AlAs, aluminum–arsenic divacancy (V_Al–V_As), global-minimum configuration found for each charge state / DFT-HSE06 (remark: not checked against measurements) / shift of the defect formation energy on -1.5% hydrostatic volume change, q = +1, Fermi level pinned at the valence band maximum: 12 meV / shift of the defect formation energy on +1.5% hydrostatic volume change, q = +1, Fermi level pinned at the valence band maximum: -34 meV / change in defect formation energy at +2% biaxial strain in the (001) plane, most favorable orientation, charge state +1, Fermi level at the VBM: -30 meV / ΔE_form (-1% strain, uniaxial stress ∥ [110], q = +1, E_F at VBM, most stable orientation): 38 meV / ΔE_form (+1% strain, uniaxial stress ∥ [110], q = +1, E_F at VBM, most stable orientation): -23 meV
diamond cubic Si (Fd-3m), interstitial C next to interstitial O, in its lowest form at each charge / DFT-HSE06 / ΔE^f (q = 0, hydrostatic, ΔV/V_0 = -1.5%): 144 meV / ΔE^f (q = 0, hydrostatic, ΔV/V_0 = +1.5%): -138 meV / formation energy relative to the unstrained crystal at -2% biaxial strain in the (001) plane, most stable orientation, defect charge 0: -160 meV / formation energy relative to the unstrained crystal at +2% biaxial strain in the (001) plane, most stable orientation, defect charge 0: -436 meV / change in defect formation energy at -1% strain under uniaxial stress along [110] for charge state 0, most favorable orientation: -62 meV / change in defect formation energy at +1% strain under uniaxial stress along [110] for charge state 0, most favorable orientation: -163 meV
hafnon (HfSiO4), Hf-site vacancy (V_Hf), global-minimum configuration found for each charge state / DFT-HSE06 (remark: not checked against measurements) / ΔE^f (q = 0, hydrostatic, ΔV/V_0 = -1.5%): 52 meV / ΔE^f (q = 0, hydrostatic, ΔV/V_0 = +1.5%): -118 meV / E_form(ε_biax = -2%) − E_form(ε_biax = 0), (001) plane, q = 0: -165 meV / E_form(ε_biax = +2%) − E_form(ε_biax = 0), (001) plane, q = 0: -233 meV / change in defect formation energy at -1% strain under uniaxial stress along [100] for charge state 0, most favorable orientation: -17 meV / change in defect formation energy at +1% strain under uniaxial stress along [100] for charge state 0, most favorable orientation: -31 meV
InP, P-site vacancy (V_P), global-minimum configuration found for each charge state / DFT-HSE06 / shift of the defect formation energy on -1.5% hydrostatic volume change, q = +3, Fermi level pinned at the valence band maximum: 186 meV / shift of the defect formation energy on +1.5% hydrostatic volume change, q = +3, Fermi level pinned at the valence band maximum: -187 meV / change in defect formation energy at -2% biaxial strain in the (001) plane, most favorable orientation, charge state +3, Fermi level at the VBM: 417 meV / change in defect formation energy at +2% biaxial strain in the (001) plane, most favorable orientation, charge state +3, Fermi level at the VBM: 115 meV / ΔE_form (-1% strain, uniaxial stress ∥ [110], q = +3, E_F at VBM, most stable orientation): 207 meV / ΔE_form (+1% strain, uniaxial stress ∥ [110], q = +3, E_F at VBM, most stable orientation): 35 meV
quartz (SiO2) (#154), native Si interstitial (Si_i), global-minimum configuration found for each charge state / DFT-HSE06 (remark: a doubtful state; the supercell may bias an open shell's anisotropy; depends on the cell's size; not checked against measurements) / shift of the defect formation energy on -1.5% hydrostatic volume change, q = +1, Fermi level pinned at the valence band maximum: 106 meV / shift of the defect formation energy on +1.5% hydrostatic volume change, q = +1, Fermi level pinned at the valence band maximum: -82 meV / strain-induced shift in formation energy under -2% in-plane biaxial strain on (001), q = +1, E_F = E_VBM: 296 meV / strain-induced shift in formation energy under +2% in-plane biaxial strain on (001), q = +1, E_F = E_VBM: -166 meV / ΔE_form (-1% strain, uniaxial stress ∥ [100], q = +1, E_F at VBM, most stable orientation): 8 meV / ΔE_form (+1% strain, uniaxial stress ∥ [100], q = +1, E_F at VBM, most stable orientation): -73 meV
wurtzite GaN (P63mc), Mn on Ga's site, in its lowest form at each charge / DFT-HSE06 (remark: not checked against measurements) / ΔE^f (q = 0, hydrostatic, ΔV/V_0 = -1.5%): 26 meV / ΔE^f (q = 0, hydrostatic, ΔV/V_0 = +1.5%): -26 meV / E_form(ε_biax = -2%) − E_form(ε_biax = 0), (001) plane, q = 0: 12 meV / E_form(ε_biax = +2%) − E_form(ε_biax = 0), (001) plane, q = 0: -182 meV / change in defect formation energy at -1% strain under uniaxial stress along [100] for charge state 0, most favorable orientation: -20 meV / change in defect formation energy at +1% strain under uniaxial stress along [100] for charge state 0, most favorable orientation: -44 meV
wurtzite AlN (P63mc), Mg on Al's site next to a vacancy of Al, in its lowest form at each charge / DFT-HSE06 (remark: the spin is unsure; not checked against measurements) / ΔE^f (q = 0, hydrostatic, ΔV/V_0 = -1.5%): 209 meV / ΔE^f (q = 0, hydrostatic, ΔV/V_0 = +1.5%): -221 meV / E_form(ε_biax = -2%) − E_form(ε_biax = 0), (001) plane, q = 0: 426 meV / E_form(ε_biax = +2%) − E_form(ε_biax = 0), (001) plane, q = 0: -541 meV / change in defect formation energy at -1% strain under uniaxial stress along [100] for charge state 0, most favorable orientation: 79 meV / change in defect formation energy at +1% strain under uniaxial stress along [100] for charge state 0, most favorable orientation: -95 meV
4H-SiC (P63mc), C on Si's site next to interstitial H, in its lowest form at each charge / DFT-HSE06 (remark: not checked against measurements) / shift of the defect formation energy on -1.5% hydrostatic volume change, q = +1, Fermi level pinned at the valence band maximum: -81 meV / shift of the defect formation energy on +1.5% hydrostatic volume change, q = +1, Fermi level pinned at the valence band maximum: 77 meV / strain-induced shift in formation energy under -2% in-plane biaxial strain on (001), q = +1, E_F = E_VBM: -8 meV / strain-induced shift in formation energy under +2% in-plane biaxial strain on (001), q = +1, E_F = E_VBM: 114 meV / ΔE_form (-1% strain, uniaxial stress ∥ [100], q = +1, E_F at VBM, most stable orientation): -49 meV / ΔE_form (+1% strain, uniaxial stress ∥ [100], q = +1, E_F at VBM, most stable orientation): -10 meV
CaF2-type CoSi2, In-on-Co substitution (In_Co) / DFT-PBEsol (remark: not checked against measurements) / ΔE_f at a hydrostatic volume change ΔV/V_0 = -1.5%: 340 meV / ΔE_f at a hydrostatic volume change ΔV/V_0 = +1.5%: -332 meV / formation energy relative to the unstrained crystal at -2% biaxial strain in the (001) plane: 318 meV / formation energy relative to the unstrained crystal at +2% biaxial strain in the (001) plane: -390 meV / change in defect formation energy at -1% strain under uniaxial stress along [100]: 50 meV / change in defect formation energy at +1% strain under uniaxial stress along [100]: -57 meV
monoclinic InGaZnO4 (#10), Ga-on-Zn antisite (Ga_Zn), ordered-cation model, ground-state structure for each q / DFT-HSE06 (remark: not checked against measurements) / shift of the defect formation energy on -1.5% hydrostatic volume change, q = +1, Fermi level pinned at the valence band maximum: 5 meV / shift of the defect formation energy on +1.5% hydrostatic volume change, q = +1, Fermi level pinned at the valence band maximum: -5 meV / strain-induced shift in formation energy under -2% in-plane biaxial strain on (001), q = +1, E_F = E_VBM: -209 meV / strain-induced shift in formation energy under +2% in-plane biaxial strain on (001), q = +1, E_F = E_VBM: 161 meV / change in defect formation energy at -1% strain under uniaxial stress along [100], charge state +1, Fermi level at the VBM: -28 meV / change in defect formation energy at +1% strain under uniaxial stress along [100], charge state +1, Fermi level at the VBM: 27 meV
beta-Si3N4 (P63/m), P on Si's site next to a vacancy of N, in its lowest form at each charge / DFT-HSE06 (remark: not checked against measurements) / ΔE^f (q = 0, hydrostatic, ΔV/V_0 = -1.5%): -100 meV / ΔE^f (q = 0, hydrostatic, ΔV/V_0 = +1.5%): 84 meV / E_form(ε_biax = -2%) − E_form(ε_biax = 0), (001) plane, q = 0: -551 meV / E_form(ε_biax = +2%) − E_form(ε_biax = 0), (001) plane, q = 0: 343 meV / change in defect formation energy at -1% strain under uniaxial stress along [100] for charge state 0, most favorable orientation: -102 meV / change in defect formation energy at +1% strain under uniaxial stress along [100] for charge state 0, most favorable orientation: 28 meV
GaP, Mg–H defect pair (Mg_Ga–H_i), global-minimum configuration found for each charge state / DFT-HSE06 (remark: the pair may not be bound; not checked against measurements) / shift of the defect formation energy on -1.5% hydrostatic volume change, q = -2, Fermi level pinned at the valence band maximum: 77 meV / shift of the defect formation energy on +1.5% hydrostatic volume change, q = -2, Fermi level pinned at the valence band maximum: -82 meV / change in defect formation energy at -2% biaxial strain in the (001) plane, most favorable orientation, charge state -2, Fermi level at the VBM: -70 meV / change in defect formation energy at +2% biaxial strain in the (001) plane, most favorable orientation, charge state -2, Fermi level at the VBM: -413 meV / ΔE_form (-1% strain, uniaxial stress ∥ [110], q = -2, E_F at VBM, most stable orientation): -119 meV / ΔE_form (+1% strain, uniaxial stress ∥ [110], q = -2, E_F at VBM, most stable orientation): -115 meV
B2 NiAl (Pm-3m), Pd on Al's site / DFT-PBEsol (remark: not checked against measurements) / ΔE_f at a hydrostatic volume change ΔV/V_0 = -1.5%: 33 meV / ΔE_f at a hydrostatic volume change ΔV/V_0 = +1.5%: -30 meV / formation energy relative to the unstrained crystal at -2% biaxial strain in the (001) plane: -24 meV / formation energy relative to the unstrained crystal at +2% biaxial strain in the (001) plane: -79 meV / change in defect formation energy at -1% strain under uniaxial stress along [100]: 0 meV / change in defect formation energy at +1% strain under uniaxial stress along [100]: -9 meV
Mo, Sb at a substitutional site (Sb_Mo) / DFT-PBEsol (remark: this method missed its lab check) / ΔE_f at a hydrostatic volume change ΔV/V_0 = -1.5%: 94 meV / ΔE_f at a hydrostatic volume change ΔV/V_0 = +1.5%: -95 meV / formation energy relative to the unstrained crystal at -2% biaxial strain in the (110) plane: 138 meV / formation energy relative to the unstrained crystal at +2% biaxial strain in the (110) plane: -138 meV / change in defect formation energy at -1% strain under uniaxial stress along [100]: 25 meV / change in defect formation energy at +1% strain under uniaxial stress along [100]: -36 meV
bcc Fe (Im-3m), In on Fe's site / RPBE (remark: this method missed its lab check) / ΔE_f at a hydrostatic volume change ΔV/V_0 = -1.5%: 200 meV / ΔE_f at a hydrostatic volume change ΔV/V_0 = +1.5%: -198 meV / formation energy relative to the unstrained crystal at -2% biaxial strain in the (110) plane: 322 meV / formation energy relative to the unstrained crystal at +2% biaxial strain in the (110) plane: -278 meV / change in defect formation energy at -1% strain under uniaxial stress along [100]: 39 meV / change in defect formation energy at +1% strain under uniaxial stress along [100]: -40 meV
monoclinic HfO2 (#14), C at an interstitial site (C_i), global-minimum configuration found for each charge state / DFT-HSE06 (remark: not checked against measurements) / shift of the defect formation energy on -1.5% hydrostatic volume change, q = +4, Fermi level pinned at the valence band maximum: 26 meV / shift of the defect formation energy on +1.5% hydrostatic volume change, q = +4, Fermi level pinned at the valence band maximum: -116 meV / strain-induced shift in formation energy under -2% in-plane biaxial strain on (001), q = +4, E_F = E_VBM: 20 meV / strain-induced shift in formation energy under +2% in-plane biaxial strain on (001), q = +4, E_F = E_VBM: -307 meV / change in defect formation energy at -1% strain under uniaxial stress along [100], charge state +4, Fermi level at the VBM: -159 meV / change in defect formation energy at +1% strain under uniaxial stress along [100], charge state +4, Fermi level at the VBM: 131 meV
C54 TiSi2 (Fddd), Ru on Ti's site / DFT-PBEsol (remark: not checked against measurements) / ΔE_f at a hydrostatic volume change ΔV/V_0 = -1.5%: -79 meV / ΔE_f at a hydrostatic volume change ΔV/V_0 = +1.5%: 78 meV / formation energy relative to the unstrained crystal at -2% biaxial strain in the (001) plane: -219 meV / formation energy relative to the unstrained crystal at +2% biaxial strain in the (001) plane: 154 meV / change in defect formation energy at -1% strain under uniaxial stress along [100]: -51 meV / change in defect formation energy at +1% strain under uniaxial stress along [100]: 45 meV
C (Fd-3m), As on C's site next to Mg on C's site, in its lowest form at each charge / DFT-HSE06 / shift of the defect formation energy on -1.5% hydrostatic volume change, q = +1, Fermi level pinned at the valence band maximum: 756 meV / shift of the defect formation energy on +1.5% hydrostatic volume change, q = +1, Fermi level pinned at the valence band maximum: -740 meV / change in defect formation energy at -2% biaxial strain in the (001) plane, most favorable orientation, charge state +1, Fermi level at the VBM: 1924 meV / change in defect formation energy at +2% biaxial strain in the (001) plane, most favorable orientation, charge state +1, Fermi level at the VBM: -1480 meV / ΔE_form (-1% strain, uniaxial stress ∥ [110], q = +1, E_F at VBM, most stable orientation): 310 meV / ΔE_form (+1% strain, uniaxial stress ∥ [110], q = +1, E_F at VBM, most stable orientation): -541 meV
monoclinic ZrO2, C–N defect pair (C_O–N_O), global-minimum configuration found for each charge state / DFT-HSE06 (remark: not checked against measurements) / shift of the defect formation energy on -1.5% hydrostatic volume change, q = +1, Fermi level pinned at the valence band maximum: 26 meV / shift of the defect formation energy on +1.5% hydrostatic volume change, q = +1, Fermi level pinned at the valence band maximum: -41 meV / strain-induced shift in formation energy under -2% in-plane biaxial strain on (001), q = +1, E_F = E_VBM: -128 meV / strain-induced shift in formation energy under +2% in-plane biaxial strain on (001), q = +1, E_F = E_VBM: 65 meV / change in defect formation energy at -1% strain under uniaxial stress along [100], charge state +1, Fermi level at the VBM: 7 meV / change in defect formation energy at +1% strain under uniaxial stress along [100], charge state +1, Fermi level at the VBM: -11 meV
θ-Al2O3 (C2/m), Mg on Al's site next to interstitial H, in its lowest form at each charge / DFT-HSE06 (remark: the pair may not be bound; not checked against measurements) / shift of the defect formation energy on -1.5% hydrostatic volume change, q = -2, Fermi level pinned at the valence band maximum: 220 meV / shift of the defect formation energy on +1.5% hydrostatic volume change, q = -2, Fermi level pinned at the valence band maximum: -216 meV / strain-induced shift in formation energy under -2% in-plane biaxial strain on (001), q = -2, E_F = E_VBM: 402 meV / strain-induced shift in formation energy under +2% in-plane biaxial strain on (001), q = -2, E_F = E_VBM: -403 meV / change in defect formation energy at -1% strain under uniaxial stress along [100], charge state -2, Fermi level at the VBM: 75 meV / change in defect formation energy at +1% strain under uniaxial stress along [100], charge state -2, Fermi level at the VBM: -70 meV
rock-salt TiC, Ta-on-Ti substitution (Ta_Ti) / DFT-PBEsol (remark: not checked against measurements) / ΔE_f at a hydrostatic volume change ΔV/V_0 = -1.5%: 62 meV / ΔE_f at a hydrostatic volume change ΔV/V_0 = +1.5%: -57 meV / formation energy relative to the unstrained crystal at -2% biaxial strain in the (001) plane: 148 meV / formation energy relative to the unstrained crystal at +2% biaxial strain in the (001) plane: -98 meV / change in defect formation energy at -1% strain under uniaxial stress along [100]: 28 meV / change in defect formation energy at +1% strain under uniaxial stress along [100]: -22 meV
β-Ga2O3 (#12), Cl-on-O substitution (Cl_O), global-minimum configuration found for each charge state / DFT-HSE06 (remark: not checked against measurements) / shift of the defect formation energy on -1.5% hydrostatic volume change, q = +1, Fermi level pinned at the valence band maximum: 166 meV / shift of the defect formation energy on +1.5% hydrostatic volume change, q = +1, Fermi level pinned at the valence band maximum: -162 meV / strain-induced shift in formation energy under -2% in-plane biaxial strain on (001), q = +1, E_F = E_VBM: 224 meV / strain-induced shift in formation energy under +2% in-plane biaxial strain on (001), q = +1, E_F = E_VBM: -94 meV / change in defect formation energy at -1% strain under uniaxial stress along [100], charge state +1, Fermi level at the VBM: 5 meV / change in defect formation energy at +1% strain under uniaxial stress along [100], charge state +1, Fermi level at the VBM: -4 meV